{"formula": "nitrogen-doped polar orthorhombic HfO2 (space group Pca2_1), N on 3.12% of anion sites, compensating V_O on 1.56% of O sites", "case": "(111) layer strained -2% along both in-plane axes, Hf32O61N2 cell, single ferroelectric domain, long axis labeled 1, polarized along axis 3 relative to the fluorite structure", "xc": "DFT (LDA)", "remark": "not checked against measurements", "piezoelectric tensor element e33 [C/m²]": -1.52, "piezoelectric tensor element e31 [C/m²]": -0.82, "piezoelectric tensor element e32 [C/m²]": -1.33, "piezoelectric tensor element e15 [C/m²]": -0.03, "piezoelectric tensor element e24 [C/m²]": 0.74}
{"formula": "polar Pca2₁ HfO2 containing Bi on 12.5% of cation sites together with compensating O-site vacancies on 3.12% of O sites", "case": "at zero stress, single quasirandom Hf28Bi4O62 supercell without domain walls, tensor axes: 1 long axis, 3 along P (P = 0 in fluorite)", "xc": "DFT-HSE06", "remark": "not checked against measurements", "piezoelectric tensor element e33 [C/m²]": -1.49, "piezoelectric tensor element e31 [C/m²]": -2.40, "piezoelectric tensor element e32 [C/m²]": -1.51, "piezoelectric tensor element e15 [C/m²]": -0.52, "piezoelectric tensor element e24 [C/m²]": 0.42}
{"formula": "polar Pca2₁ HfO2 containing Pb on 9.38% of cation sites together with compensating O-site vacancies on 4.69% of O sites", "case": "at zero stress, single quasirandom Hf29Pb3O61 supercell without domain walls, tensor axes: 1 long axis, 3 along P (P = 0 in fluorite)", "xc": "DFT (LDA)", "remark": "not checked against measurements", "piezoelectric tensor element e33 [C/m²]": -1.56, "piezoelectric tensor element e31 [C/m²]": -1.52, "piezoelectric tensor element e32 [C/m²]": -1.95, "piezoelectric tensor element e15 [C/m²]": -0.20, "piezoelectric tensor element e24 [C/m²]": 0.59}
{"formula": "o-Hf0.75Zr0.25O2 (Pca2₁, polar)", "case": "at zero stress, single quasirandom Hf24Zr8O64 supercell without domain walls, tensor axes: 1 long axis, 3 along P (P = 0 in fluorite)", "xc": "DFT-HSE06", "remark": "not checked against measurements", "piezoelectric tensor element e33 [C/m²]": -1.32, "piezoelectric tensor element e31 [C/m²]": -1.87, "piezoelectric tensor element e32 [C/m²]": -1.49, "piezoelectric tensor element e15 [C/m²]": -0.31, "piezoelectric tensor element e24 [C/m²]": 0.57}
{"formula": "AlN (wurtzite), Mg content 16.7% and Ta content 8.33% of cation sites", "case": "(0001) film, -2% biaxial strain, one Al36Mg8Ta4N48 SQS, single-domain", "xc": "DFT-r2SCAN", "remark": "not checked against measurements", "piezoelectric tensor element e33 [C/m²]": 1.29, "piezoelectric tensor element e31 [C/m²]": -0.65, "piezoelectric tensor element e15 [C/m²]": -0.40, "effective piezoelectric stress coefficient e31,f of a clamped film [C/m²]": -1.08}
{"formula": "polar orthorhombic (Pca21) ZrO2", "case": "(101) film at -3% biaxial strain, single domain, axis 1 the long one and 3 along the polarization as counted from fluorite", "xc": "DFT-PBEsol", "remark": "not checked against measurements", "piezoelectric tensor element e33 [C/m²]": -2.18, "piezoelectric tensor element e31 [C/m²]": -1.43, "piezoelectric tensor element e32 [C/m²]": -2.60, "piezoelectric tensor element e15 [C/m²]": -0.24, "piezoelectric tensor element e24 [C/m²]": 0.74}
{"formula": "wurtzite Al0.75Sc0.25N with Hf on 12.5% of the cation sites and compensating vacancies on 4.17% of the cation sites", "case": "stress-free, one quasi-random Al28Sc12Hf6N48 cell, single domain", "xc": "DFT-HSE06", "remark": "not checked against measurements", "piezoelectric tensor element e33 [C/m²]": 3.12, "piezoelectric tensor element e31 [C/m²]": -0.63, "piezoelectric tensor element e15 [C/m²]": -0.15, "effective piezoelectric stress coefficient e31,f of a clamped film [C/m²]": -2.69}
{"formula": "w-AlN:In with In at 25% of cation sites, filling adjacent (0001) cation layers successively", "case": "Al36In12N48 periodic cell, no epitaxial constraint, relaxed lattice, free of domain walls", "xc": "r2SCAN+rVV10", "remark": "not checked against measurements", "piezoelectric tensor element e33 [C/m²]": 1.17, "piezoelectric tensor element e31 [C/m²]": -0.51, "piezoelectric tensor element e15 [C/m²]": -0.43, "effective piezoelectric stress coefficient e31,f of a clamped film [C/m²]": -0.83}
{"formula": "polar Pca2₁ ZrO2 containing Y on 12.5% of cation sites together with compensating O-site vacancies on 3.12% of O sites", "case": "(111) layer strained biaxially by 0%, random alloy modelled by a single Zr28Y4O62 SQS, no domain walls, long axis as 1 and polarization direction as 3, fluorite taken as the nonpolar reference", "xc": "DFT-PBEsol", "remark": "not checked against measurements; a more distorted form of the stress-free polar phase is lower", "piezoelectric tensor element e33 [C/m²]": -0.87, "piezoelectric tensor element e31 [C/m²]": -0.25, "piezoelectric tensor element e32 [C/m²]": -1.09, "piezoelectric tensor element e15 [C/m²]": 0.03, "piezoelectric tensor element e24 [C/m²]": 0.82}
{"formula": "polar Pca2₁ Hf0.75Zr0.25O2 containing La on 12.5% of cation sites together with compensating O-site vacancies on 3.12% of O sites", "case": "at zero stress, single quasirandom Hf21Zr7La4O62 supercell without domain walls, tensor axes: 1 long axis, 3 along P (P = 0 in fluorite)", "xc": "DFT (LDA)", "remark": "not checked against measurements; functionals disagree widely", "piezoelectric tensor element e33 [C/m²]": -0.66}
{"formula": "La,Ce-codoped polar orthorhombic (Pca2_1) HfO2 with La on 12.5% and Ce on 6.25% of the cation sites and compensating vacancies on 3.12% of the O sites", "case": "at zero stress, single quasirandom Hf26La4Ce2O62 supercell without domain walls, tensor axes: 1 long axis, 3 along P (P = 0 in fluorite)", "xc": "DFT-HSE06", "remark": "not checked against measurements; the polar phase is strongly distorted", "piezoelectric tensor element e33 [C/m²]": -0.95, "piezoelectric tensor element e31 [C/m²]": -1.38, "piezoelectric tensor element e32 [C/m²]": -0.98, "piezoelectric tensor element e15 [C/m²]": 0.03, "piezoelectric tensor element e24 [C/m²]": 0.37}
{"formula": "wurtzite GaN with Mg on 25% of the cation sites and Nb on 12.5% of the cation sites", "case": "stress-free, one quasi-random Ga30Mg12Nb6N48 cell, single domain", "xc": "DFT (LDA)", "remark": "not checked against measurements", "piezoelectric tensor element e33 [C/m²]": 1.40, "piezoelectric tensor element e31 [C/m²]": -0.46, "piezoelectric tensor element e15 [C/m²]": -0.28, "effective piezoelectric stress coefficient e31,f of a clamped film [C/m²]": -1.04}
{"formula": "w-GaN:Sc with Sc at 50% of cation sites, filling adjacent (0001) cation layers successively", "case": "Ga24Sc24N48 periodic cell, no epitaxial constraint, relaxed lattice, free of domain walls", "xc": "DFT-PBEsol", "remark": "not checked against measurements", "piezoelectric tensor element e33 [C/m²]": 1.23, "piezoelectric tensor element e31 [C/m²]": -0.39, "piezoelectric tensor element e15 [C/m²]": -0.30, "effective piezoelectric stress coefficient e31,f of a clamped film [C/m²]": -1.01}
{"formula": "wurtzite GaN with Zn on 25% of the cation sites and Si on 25% of the cation sites", "case": "stress-free, one quasi-random Ga24Zn12Si12N48 cell, single domain", "xc": "DFT-HSE06", "remark": "not checked against measurements", "piezoelectric tensor element e33 [C/m²]": 0.77, "piezoelectric tensor element e31 [C/m²]": -0.36, "piezoelectric tensor element e15 [C/m²]": -0.26, "effective piezoelectric stress coefficient e31,f of a clamped film [C/m²]": -0.55}
{"formula": "polar orthorhombic (Pca21) Hf0.5Zr0.5O2 with La on 6.25% of the cation sites and compensating vacancies on 1.56% of the O sites", "case": "(111) film at +1% biaxial strain, one quasi-random Hf15Zr15La2O63 cell, single domain, axis 1 the long one and 3 along the polarization as counted from fluorite", "xc": "r2SCAN+rVV10", "remark": "not checked against measurements", "piezoelectric tensor element e33 [C/m²]": -1.40, "piezoelectric tensor element e31 [C/m²]": -1.99, "piezoelectric tensor element e32 [C/m²]": -1.85, "piezoelectric tensor element e15 [C/m²]": -0.33, "piezoelectric tensor element e24 [C/m²]": 0.63}
{"formula": "polar orthorhombic (Pca21) HfO2 with Sn on 6.25% of the cation sites and uncompensated vacancies on 1.56% of the O sites", "case": "stress-free, one quasi-random Hf30Sn2O63 cell, single domain, axis 1 the long one and 3 along the polarization as counted from fluorite", "xc": "DFT-PBEsol", "remark": "not checked against measurements", "piezoelectric tensor element e33 [C/m²]": -1.31, "piezoelectric tensor element e31 [C/m²]": -1.80, "piezoelectric tensor element e32 [C/m²]": -1.54, "piezoelectric tensor element e15 [C/m²]": -0.28, "piezoelectric tensor element e24 [C/m²]": 0.63}